Calculated properties

AlInSe6Zn3 (space group R3), substitutional Cl on the Se site (next to 1 In and 3 Zn), 1-in-18 replacement / GGA-PBEsol (remark: doubtful) / net spin magnetization integrated over the cell: 0.250 Bohr magnetons / maximum atom-resolved spin moment: 0.063 Bohr magnetons